Relaxed structures from a DFT study of these cases:
- tetrakis(tert-butoxo)hafnium adsorbed on chlorinated monoclinic HfO2(-111), with 2.3 terminal Cl and 6.9 bridging Cl per nm²
- the reaction Cl* + Hf(OtBu)4 → OtBu* + HfCl(OtBu)3 (Hf(OtBu)4 = tetrakis(tert-butoxo)hafnium) on chlorinated monoclinic HfO2(-111), with 2.3 terminal Cl and 6.9 bridging Cl per nm²

They can include metastable forms and reference structures, such as a clean host or a free molecule. Learned potentials proposed many of the starting structures, and made any amorphous part.

A slab (C16Cl24H36Hf37O64), relaxed in r2SCAN+rVV10 with the first 42 atoms held:
177
Lattice="11.8704 0 0 -4.9449 11.0328 0 0 0 35" pbc="T T F"
Cl 4.512 2.11 6
Cl -1.092 5.788 6.001
Cl 5.172 9.465 6
Cl -0.351 2.509 6.469
Cl 5.913 6.187 6.468
Cl 0.31 9.863 6.469
Cl 7.944 3.608 6.684
Cl 2.34 7.286 6.684
Cl -3.265 10.963 6.684
Cl 7.888 0.628 6.99
Cl 2.283 4.305 6.99
Cl -3.322 7.982 6.99
O 10.39 0.469 8.192
Hf 9.594 2.335 8.177
O 4.785 4.146 8.191
Hf 3.989 6.012 8.177
O -0.821 7.824 8.192
Hf -1.616 9.69 8.177
Hf 3.752 2.41 8.281
Hf -1.853 6.087 8.281
Hf 4.412 9.765 8.281
O 4.139 0.48 8.472
O -1.466 4.158 8.473
O 4.799 7.835 8.473
Hf 6.124 0.074 8.667
Hf 0.519 3.752 8.666
Hf 6.784 7.429 8.666
O 1.78 2.051 8.759
O 8.045 5.728 8.76
O 2.44 9.406 8.759
Hf 0.452 0.42 8.874
Hf 6.717 4.098 8.874
Hf 1.112 7.775 8.874
O 5.896 2.092 9.122
O 0.29 5.77 9.122
O 6.556 9.447 9.122
O -0.585 2.196 9.509
O 5.68 5.873 9.509
O 0.076 9.551 9.509
O 8.383 2.891 9.671
O 2.778 6.569 9.671
O -2.828 10.246 9.671
O 3.759 2.922 10.388
O -1.846 6.598 10.39
O 4.421 10.275 10.388
O 6.624 0.19 10.747
O 1.019 3.868 10.747
O 7.284 7.545 10.748
O 0.229 0.288 10.985
O 6.495 3.967 10.985
O 0.889 7.643 10.985
Hf 5.437 2.033 11.284
Hf -0.167 5.71 11.285
Hf 6.099 9.387 11.284
O 4.191 0.409 11.448
O -1.413 4.087 11.45
O 4.852 7.764 11.453
Hf -0.273 2.315 11.622
Hf 5.993 5.993 11.624
Hf 0.387 9.669 11.62
Hf 8.528 3.478 11.666
Hf 2.923 7.153 11.667
Hf -2.683 10.832 11.666
O 9.672 1.691 11.828
O 4.068 5.368 11.83
O -1.539 9.046 11.828
Hf 8.428 0.062 11.979
Hf 2.824 3.739 11.982
Hf -2.781 7.416 11.983
O 1.754 1.82 12.296
O 8.02 5.498 12.297
O 2.416 9.173 12.292
O 7.239 1.909 12.513
O 1.633 5.585 12.518
O -3.972 9.262 12.518
O 4.495 2.841 12.883
O -1.108 6.521 12.886
O 5.157 10.199 12.885
O -0.123 2.907 13.642
O 6.141 6.581 13.645
O 0.536 10.258 13.637
O 8.847 3.586 13.748
O -2.366 10.94 13.75
O 3.24 7.262 13.752
O 7.976 0 14.14
O 2.37 3.679 14.148
O -3.235 7.355 14.15
Hf 1.547 1.677 14.412
Hf 7.813 5.353 14.414
Hf 2.207 9.032 14.407
O 0.207 0.059 14.507
O 6.471 3.736 14.501
O 0.867 7.409 14.506
Hf 7.732 2.023 14.568
Hf 2.126 5.699 14.575
Hf -3.479 9.378 14.572
O 9.718 1.621 14.809
O 4.111 5.3 14.815
O -1.495 8.976 14.814
Hf 4.5 3.369 14.994
Hf -1.104 7.046 14.994
Hf 5.158 10.723 14.987
O 3.461 1.629 15.114
Hf -1.352 3.442 15.137
O -2.138 5.306 15.116
Hf 4.911 7.12 15.142
O 4.122 8.983 15.116
Hf -0.693 10.8 15.132
Cl 5.983 1.463 16.256
Cl 0.382 5.141 16.273
Cl 6.643 8.831 16.265
Cl 0.312 2.161 16.607
Cl 6.583 5.848 16.606
Cl 0.976 9.518 16.587
Cl 8.567 3.268 16.785
Cl 2.986 6.935 16.817
Cl -2.612 10.617 16.812
Cl 3.801 3.662 17.295
Cl -1.816 7.338 17.304
Cl 4.396 11.025 17.282
H 5.05 8.521 18.809
H 6.806 10.356 18.918
H 6.533 0.395 18.954
H 10.303 2.3 18.977
H -0.108 10.907 19.116
H -1.144 4.019 19.17
H 6.28 7.278 19.159
H -3.807 9.139 19.241
H 2.433 9.081 19.27
H 0.777 8.457 19.436
H 7.882 2.795 19.62
C 5.575 7.985 19.604
C 5.724 0.207 19.664
C -1.238 3.06 19.688
C 7.317 9.792 19.702
H 8.273 4.516 19.814
C 1.622 8.891 19.977
H -0.256 2.772 20.069
H 5.486 1.143 20.173
H 4.838 7.422 20.18
C 8.247 3.548 20.322
H -4.039 10.502 20.353
C 6.303 8.981 20.504
H 1.971 8.164 20.714
C 1.224 10.188 20.677
C 9.63 3.156 20.837
O 5.346 9.869 21.034
H 7.542 3.61 21.154
H -0.775 9.546 21.22
H 7.75 7.566 21.29
O 9.536 1.884 21.438
O 2.357 10.693 21.352
H -1.662 5.153 21.459
C 6.988 8.256 21.659
C 0.126 9.931 21.703
Hf 9.097 0.066 21.895
C -1.758 4.152 21.887
H 6.254 7.688 22.234
H -0.126 10.857 22.224
H -0.786 3.845 22.277
H 7.464 8.978 22.325
H 0.464 9.201 22.441
H 9.405 4.194 22.717
O 4.287 10.89 23.801
H 2.899 8.718 24.41
H 1.928 10.166 24.721
H 5.373 8.738 24.861
C 2.768 9.569 25.082
C 4.037 10.416 25.108
C 5.235 9.578 25.544
H 6.142 10.186 25.53
H 7.961 1.195 25.686
C 8.805 0.591 26.023
H 9.703 1.21 26.001
H 2.525 9.19 26.076
H 5.094 9.187 26.554
H 8.62 0.278 27.053

A slab (C4Cl23H9Hf36O61), relaxed in r2SCAN+rVV10 with the first 42 atoms held:
133
Lattice="11.8704 0 0 -4.9449 11.0328 0 0 0 35" pbc="T T F"
Cl 4.512 2.11 6
Cl -1.092 5.788 6.001
Cl 5.172 9.465 6
Cl -0.351 2.509 6.469
Cl 5.913 6.187 6.468
Cl 0.31 9.863 6.469
Cl 7.944 3.608 6.684
Cl 2.34 7.286 6.684
Cl -3.265 10.963 6.684
Cl 7.888 0.628 6.99
Cl 2.283 4.305 6.99
Cl -3.322 7.982 6.99
O 10.39 0.469 8.192
Hf 9.594 2.335 8.177
O 4.785 4.146 8.191
Hf 3.989 6.012 8.177
O -0.821 7.824 8.192
Hf -1.616 9.69 8.177
Hf 3.752 2.41 8.281
Hf -1.853 6.087 8.281
Hf 4.412 9.765 8.281
O 4.139 0.48 8.472
O -1.466 4.158 8.473
O 4.799 7.835 8.473
Hf 6.124 0.074 8.667
Hf 0.519 3.752 8.666
Hf 6.784 7.429 8.666
O 1.78 2.051 8.759
O 8.045 5.728 8.76
O 2.44 9.406 8.759
Hf 0.452 0.42 8.874
Hf 6.717 4.098 8.874
Hf 1.112 7.775 8.874
O 5.896 2.092 9.122
O 0.29 5.77 9.122
O 6.556 9.447 9.122
O -0.585 2.196 9.509
O 5.68 5.873 9.509
O 0.076 9.551 9.509
O 8.383 2.891 9.671
O 2.778 6.569 9.671
O -2.828 10.246 9.671
O 3.762 2.921 10.386
O -1.846 6.603 10.395
O 4.42 10.275 10.388
O 6.625 0.192 10.748
O 1.019 3.866 10.75
O 7.285 7.544 10.749
O 0.229 0.287 10.986
O 6.497 3.97 10.985
O 0.889 7.645 10.985
Hf 5.44 2.033 11.282
Hf -0.176 5.713 11.301
Hf 6.103 9.383 11.281
O 4.191 0.41 11.447
O -1.416 4.082 11.441
O 4.852 7.766 11.45
Hf -0.274 2.316 11.62
Hf 5.996 5.997 11.623
Hf 0.387 9.669 11.62
Hf 8.528 3.48 11.664
Hf 2.924 7.157 11.66
Hf -2.681 10.831 11.663
O 9.67 1.693 11.83
O 4.068 5.37 11.829
O -1.535 9.047 11.836
Hf 8.431 0.061 11.98
Hf 2.823 3.741 11.976
Hf -2.757 7.403 12.007
O 1.751 1.82 12.293
O 8.017 5.5 12.302
O 2.412 9.175 12.294
O 7.241 1.917 12.513
O 1.636 5.592 12.51
O -3.969 9.255 12.516
O 4.498 2.839 12.883
O -1.118 6.49 12.904
O 5.154 10.195 12.882
O -0.129 2.912 13.643
O 6.137 6.586 13.647
O 0.529 10.255 13.639
O 3.239 7.268 13.746
O -2.371 10.947 13.744
O 8.853 3.608 13.758
O 7.968 0.004 14.143
O 2.373 3.679 14.131
O -3.245 7.352 14.193
Hf 1.537 1.682 14.405
Hf 7.816 5.365 14.416
Hf 2.198 9.029 14.408
O 0.199 0.059 14.495
O 6.47 3.745 14.507
O 0.867 7.415 14.546
Hf 7.724 2.027 14.565
Hf 2.12 5.709 14.551
Hf -3.489 9.383 14.555
O 9.709 1.623 14.792
O 4.102 5.303 14.819
O -1.519 8.986 14.836
Hf 4.491 3.371 14.982
Hf 5.152 10.728 14.983
O 3.446 1.633 15.118
Hf -1.368 3.448 15.135
Hf -1.111 7.057 15.145
Hf 4.903 7.124 15.135
O 4.118 8.986 15.112
Hf -0.705 10.801 15.124
O -2.179 5.311 15.236
Cl 5.964 1.477 16.247
Cl 0.427 5.054 16.231
Cl 6.646 8.819 16.265
Cl 0.266 2.118 16.608
Cl 6.572 5.839 16.618
Cl 0.992 9.561 16.599
Cl 8.561 3.18 16.81
Cl 2.991 6.941 16.824
Cl -2.637 10.625 16.807
O -1.329 7.317 17.03
Cl 3.781 3.657 17.292
Cl 4.442 10.999 17.29
H 8.864 5.641 18.222
H -1.39 4.919 18.303
C -1.417 7.088 18.447
H 0.646 6.418 18.626
H -3.291 8.162 18.588
C -2.026 5.715 18.691
H 0.416 8.152 18.891
H -1.861 9.145 18.95
C -0.02 7.167 19.052
C -2.308 8.158 19.062
H -2.146 5.546 19.763
H -0.08 6.991 20.128
H -2.441 7.959 20.127

A molecule (C12ClH27HfO3), relaxed in r2SCAN+rVV10:
44
C12ClH27HfO3
Cl 0.81 -2.882 -2.367
Hf 0.316 -1.113 -0.861
C 2.395 1.572 1.121
C 2.961 0.53 0.164
C 4.095 -0.251 0.815
C 3.421 1.18 -1.136
O 1.926 -0.392 -0.147
H 2.035 1.091 2.032
H 3.157 2.304 1.394
H 1.561 2.099 0.653
H 4.923 0.412 1.074
H 3.742 -0.739 1.725
H 4.463 -1.018 0.133
H 3.788 0.42 -1.827
H 2.587 1.704 -1.607
H 4.221 1.899 -0.951
C -1.077 2.593 -1.528
C -1.565 1.27 -2.106
C -2.906 0.874 -1.498
C -1.654 1.339 -3.626
O -0.614 0.271 -1.776
H -1.767 3.403 -1.771
H -0.997 2.522 -0.441
H -0.095 2.841 -1.933
H -2.815 0.789 -0.413
H -3.228 -0.091 -1.893
H -3.672 1.617 -1.725
H -2.376 2.096 -3.937
H -0.68 1.591 -4.048
H -1.965 0.374 -4.028
C -1.213 -0.676 2.647
C -1.347 -1.964 1.842
C -2.812 -2.329 1.637
C -0.589 -3.104 2.511
O -0.772 -1.747 0.563
H -1.642 -0.792 3.644
H -0.16 -0.407 2.751
H -1.732 0.14 2.141
H -3.333 -1.518 1.125
H -3.305 -2.51 2.594
H -2.892 -3.23 1.027
H -1.001 -3.318 3.499
H 0.464 -2.84 2.624
H -0.655 -4.007 1.902
